Simulation summary

| Crystal | Space group | Method | Result |
|---|---|---|---|
| rhombohedral ZrSi$_4$Ge$_5$ | R3m | MACE-MPA-0 (machine-learned potential) | volume 22.8 Å³/atom |
| tetragonal TaRuNi$_2$ | P4/mmm | DFT (PBE) | calculated band gap 0.00 eV |